DFT results

MACE-MPA-0 (machine-learned potential) predicts that Ga2SiSe (I-42d) has a formation energy per atom of -0.21 eV per atom.
PET-MAD-S 1.6 (machine-learned potential) predicts that Mo3Ru5 (P-6m2) has a formation energy per atom of 0.07 eV per atom.
PET-MAD-S 1.6 (machine-learned potential) predicts that Pb5Sn3SeTe7 (R3m) has a formation energy per atom of -0.45 eV per atom.
r2SCAN gives Zr6MoAg (C2/m) a formation energy per atom of 0.00 eV per atom.
PBEsol gives ordered Y2Au3Si0.5Ge0.5 (Fmm2) a formation energy per atom of -0.85 eV per atom.
r2SCAN predicts that WNi5PtCu5 (Cm) has a formation energy per atom of -0.01 eV per atom.
MACE-MPA-0 (machine-learned potential) predicts that CrRh2Te4 (C2/m) has a formation energy per atom of -0.35 eV per atom.
r2SCAN gives Y3AlInN5 (Imm2) a formation energy per atom of -1.26 eV per atom.
BLYP gives ordered Mg0.2Cd0.4Zn0.4Se (R3m) (remark: doubtful: it includes the strain energy of another functional's geometry) a formation energy per atom of -0.84 eV per atom.
PBEsol predicts that In3PSb2 (Cm) has a formation energy per atom of -0.08 eV per atom.
LDA predicts that BaIrRhB2 (I-4m2) (remark: doubtful: it includes the strain energy of another functional's geometry) has a formation energy per atom of -0.47 eV per atom.
PBEsol predicts that ordered AgGaS0.5Se1.5 (C2) has a formation energy per atom of -0.44 eV per atom.
r2SCAN predicts that HfTiZnN (Cmcm) has a formation energy per atom of -1.18 eV per atom.
r2SCAN+rVV10 gives TaTiNb2Zn12 (I4/mmm) a formation energy per atom of -0.19 eV per atom.
vdW-DF-cx predicts that Cu2SnCl6 (R-3) has a formation energy per atom of -0.89 eV per atom.
SG4 gives ordered ZnSe0.5Te0.5 (Cm) (remark: doubtful: it includes the strain energy of another functional's geometry) a formation energy per atom of -0.47 eV per atom.